First-principles data

crystal & symmetry & theory & density of states within about 0.4 eV of the Fermi energy [states/eV per atom] \\
\hline
Mg$_4$In$_3$ & P6$_3$/m, no. 176 & rev-vdW-DF2 & 0.407 \\
Nb3AlC & Cmcm & GGA-PBEsol & 0.463 \\